Computed values

r2SCAN+rVV10 shifted to the HSE06 gap predicts that rhombohedral K3Ce3ZrS8 [R-3m, no. 166] has a refractive index at long wavelengths of 2.05, an electronic permittivity of 4.19, a refractive index at 589 nm of 2.12, a birefringence at long wavelengths of 0.152, a birefringence at 589 nm of 0.186 and an onset of direct absorption at 1 per μm of 2.74 eV.